Within r²SCAN, the (11-20) surface of BaSrBiAt (R3m) (7.5 Å film) is found to have a surface energy of 0.53 J/m2.